Simulation summary

| Formula | Symmetry | Theory | Average distance from the Co site to its 10 nearest neighbors [Å] |
|---|---|---|---|
| PtCoGeSi | Pm | r2SCAN meta-GGA | 2.545 |
| CoCuAl4 | C2/m | r2SCAN meta-GGA | 2.595 |